* lithium borocarbide (R3m, No. 160): vdW-DF3-opt2 magnetization M 0.0 μB/atom